DFT results

## HfZrO₄ (Pc, No. 7), N_O-Ta_Hf complex, polar orthorhombic phase, Hf and Zr in alternate (001) planes, charge 0, on the O site with 2 Hf at 2.13 to 2.25 Å and 2 Zr at 2.13 to 2.26 Å, atom: Zr with 6 O at 2.05 to 2.28 Å and 1 N at 2.12 Å, 2.1 Å from the defect
PBEsol ΔSCF on r²SCAN geometries results
remark: such values missed their lab check, which had only other elements
Zr 3d core-level binding energy shift from the defect-free crystal: -0.36 eV

## monoclinic ZrO2(010) between TiN(001) electrodes with 5.5 more O per nm², Zr atom (bonded to 6 O at 2.04 to 2.26 Å and 1 F at 2.21 Å; bonded to the added F; 3.4 Å into the monoclinic ZrO2(010) from the electrode's outer plane) at interstitial F (2.1 Å into the monoclinic ZrO2(010) from the electrode's outer plane) in a stack
LAK ΔSCF on r²SCAN geometries results
remark: atoms' shifts narrowly missed their lab check; one small model of the interface; includes a wider rearrangement of the stack; without the defect, a final state screened by an electron from the metal, up to 1 eV under the poorly screened one; a final state screened by an electron from the metal, up to 1 eV under the poorly screened one
Zr 3d core-level shift (CLS) referenced to the same atom in the defect-free cell: 0.29 eV

## (100)-oriented orthorhombic Hf₀.₅Zr₀.₅O₂ on amorphous SiO₂, Zr atom (bonded to 7 O at 1.99 to 2.70 Å; 6.2 Å from the defect's centre; 1.3 Å into the orthorhombic Hf0.5Zr0.5O2 from the interface) at interstitial H (charge +1; 2.1 Å into the amorphous SiO2 from the interface) in a stack
PBEsol ΔSCF on HSE06 geometries results
remark: atoms' shifts narrowly missed their lab check; one small model of the interface; the alloy is an ordered stand-in
ΔE_B(Zr 3d) relative to the mean defect-free o-Hf₀.₅Zr₀.₅O₂ line: 0.40 eV
initial-state effect on the Zr 3d core-level shift relative to the mean Zr 3d line of defect-free orthorhombic Hf₀.₅Zr₀.₅O₂: 0.25 eV
final-state contribution to the Zr 3d core-level shift relative to the average line inside defect-free orthorhombic Hf₀.₅Zr₀.₅O₂: 0.15 eV

## ZrO₂ on Al₂O₃ (both amorphous), Zr atom (bonded to 1 H at 1.97 Å and 6 O at 2.04 to 2.25 Å; bonded to the added H; 2.9 Å into the amorphous ZrO2 from the interface) at interstitial H (charge -1; 2.0 Å into the amorphous ZrO2 from the interface) in a stack
r²SCAN ΔSCF on HSE06 geometries results
remark: atoms' shifts narrowly missed their lab check; one small model of the interface
Zr 3d core-level shift (CLS) referenced to the same atom in the defect-free cell: -0.25 eV